DFT results

1. Al3PAs2 (space group P-3m1): PBEsol (remark: without LO-TO splitting) highest zone-center phonon 313 cm⁻¹
2. Rb₂SeCl₄Br₂ (space group I4/mmm): r²SCAN electron effective mass 0.50 electron masses
3. scheelite-type KTcO₄ (space group I4₁/a), +1.6% biaxial strain parallel to (001), zero out-of-plane strain: rSCAN electron effective mass 2.73 electron masses
4. HfZrSnTe₆ (space group P3m1), ε_biax = -0.8% in the (112̄0) plane: HSE06 density of states within about 0.2 eV of the Fermi level 0.124 states/eV per atom
5. SrPdAgAsSb (space group P4/nmm): HSE06 density of states within about 0.2 eV of the Fermi level 0.354 states/eV per atom
6. LuZnSn (space group P6₃/mmc): PBEsol volume 20.6 Å³ per atom
7. C₁₂H₁₆CdN₂S₈ (space group C2/m), +1.6% biaxial strain parallel to (010), zero out-of-plane strain: r²SCAN+rVV10 energy relative to the unstrained cell 0.766 meV/atom, mean in-plane stress, positive in tension 0.543 GPa
8. InPS (space group C2/m): rev-vdW-DF2 lowest optical phonon at the zone centre (negative if imaginary) 75.71 cm⁻¹